Simulation summary

PET-MAD-S 1.6 (machine-learned potential) predicts that GaPd₂La in P6₃/mmc (remark: without LO-TO splitting) has a highest zone-center phonon of 187 cm-1.

r2SCAN+D3(BJ) predicts that a neutral native arsenic interstitial in In₆PAs₂Sb₃ in Cm (24 atoms per supercell) has a calculated gap between filled and empty levels of 0.000 eV.

r²SCAN gives Ru substituting for Ga (site 2 of 2) in CaGa4O7 in C2/c (1 in 16) (remark: doubtful: differences from other cells or methods may come from unequal k-meshes, smearings or other settings) a largest spin moment on one atom of 0.603 μB.

SG4 gives AuPd₅Mg₄ in P4/mmm a calculated band gap of 0.00 eV.